First-principles data

According to r2SCAN, the (131) CuMg5O6 surface in C2/m has a γ_surf of 1.04 J m⁻².
According to PBEsol, ZrNi2Si2 in I4/mmm has a ΔHf of -0.90 eV per atom.
According to r2SCAN, ZrPd in Cmcm has a mean energy for a set of vacant lattice sites of 2.17 eV.
According to r2SCAN, the (111) ScAgAl5 surface in P4/mmm has a γ_surf of 1.08 J m⁻².
At the r2SCAN level, Sc3BO6 in Cmc2_1 shows a density of 3.98 g/cm3, a formation energy ΔEcp relative to the most competing phases of 56 meV atom⁻¹ and a cohesive energy of 7.04 eV per atom.
According to r²SCAN+rVV10, the (001) AgCr3O8 surface in C2/m (remark: about 1.2 eV more on a face of like energy) has an E_vac − E_CBM (semilocal DFT) of 4.48 eV and a semi-local DFT ionization potential (IP) of 5.69 eV.
According to r2SCAN, Ag7CdCr8Hf8S32 in Fmm2 has a volume of 20.5 Å^3/atom.
At the r2SCAN level, FeCo3Al2 in P4/mmm shows a density of 6.97 g/cm3, a formation energy ΔEcp relative to the most competing phases of 22 meV atom⁻¹, a cohesive energy of 4.75 eV per atom and a DOS at the Fermi level of 0.22 per eV per atom.
At the r2SCAN level, scheelite-type BaWO4 in I41/a shows an electron polaron level depth (E_CBM − ε_pol) of 2.50 eV, a stabilization energy due to electron self-trapping of 1.01 eV and an energy level below the CBM of an electron self-trapped on W of 2.50 eV.
According to r2SCAN, AuGeTe in Pca2_1 has a K0 of 76 GPa.
According to r2SCAN, HfVIr in Cmcm has a ΔHf of -0.79 eV per atom.
According to the study of doping limits (r²SCAN, against HSE06's band edges), calcium gallate in Pna2_1 has an E_CBM − E_pin for n-type doping of -0.12 eV and an EF − EV at the p-type doping limit of 1.50 eV.
According to r²SCAN+rVV10, Pb5Te7 in C2/m has a magnetic moment per atom of 0.00 μB/atom.
At the r²SCAN+rVV10 level, Li2BaMg2Ge2 in R-3m shows a density of 3.63 g/cm3, a formation energy ΔEcp relative to the most competing phases of -6 meV atom⁻¹, a cohesive energy of 2.97 eV per atom and a DOS at the Fermi level of 0.06 per eV per atom.
At the BEEF-vdW, on RPBE's structures level, the (111) τ-Ti2Co21B6 surface shows an adsorption energy ΔE_O calculated with the BEEF-vdW functional of -0.98 eV.
At the r2SCAN level, the (31-1) Fe2Co13 surface in C2/m shows a work function of 4.26 eV.
At the band alignment in G0W0 (on r²SCAN's bands) level, the (001) n = 2 Ruddlesden–Popper Sr3Ti2O7 surface shows a quasiparticle ionisation energy (IE) from G_0W_0 of 4.96 eV.
At the r2SCAN level, the (100) surface of CaNi4Ga8 in I4/mmm (no spin) shows a γ_surf of 0.99 J m⁻².
According to r2SCAN, Ho2Ta3Ge4 in P2_1/c (remark: 4f levels left out) has a calculated bandgap of 0.00 eV.
At the r2SCAN level, CuAl7W12O48 in P1 (remark: the magnetic order is undecided) shows a magnetic moment per atom of 0.03 μB/atom.
According to r2SCAN, Ho5BTe4 in C2/m has a ΔHf of -1.37 eV per atom.
According to r2SCAN, the (001) TiTa6W5 surface in Immm (remark: on the TiTa2W side of (001), next to Ta and Ti) has a r2SCAN activation energy for dissociation of adsorbed CO2 of 0.07 eV and a r²SCAN transition state energy for dissociative chemisorption of CO2 of -2.97 eV.
At the r²SCAN+rVV10 level, a neutral Se vacancy in CaSnSe2 in P4/mmm (Se-rich) shows a formation enthalpy of 3.13 eV.
At the r2SCAN level, FeCo7 in Im-3m shows a density of 8.79 g/cm3, a formation energy ΔEcp relative to the most competing phases of 4 meV atom⁻¹, a cohesive energy of 4.77 eV per atom and a DOS at the Fermi level of 0.83 per eV per atom.